First-principles data

At the BLYP level, C2 Fe1 Mg1 O6 (No. 148) shows a largest spin moment on one atom of 3.610 μB. According to LAK, the strontium tantalum selenide Sr6TaSe8 (No. 225) (remark: doubtful: it includes the strain energy of another functional's geometry) has a formation energy of -1.91 eV/atom.